DFT results

An O atom (bonded to 2 Ga and 1 Zn; 3.45 Å from the defect) at an O vacancy (charge 0; the missing O was bonded to 1 In and 3 Zn; nearest metals In at 1.5 Å, Zn at 2.0 Å, Zn at 2.1 Å, Zn at 2.2 Å and Ga at 3.9 Å) in non-crystalline InGaZnO₄ was studied in r2SCAN (remark: such values missed their lab check; a learned potential made the glass), where its quadrupole coupling C_Q of ¹⁷O equals 5.12 MHz and its field-gradient asymmetry η equals 0.59.